compound	symmetry	method	remark	net moment [μB per atom]
Cs2ErAlO4	No. 82	PBE0	4f moments left out	0.00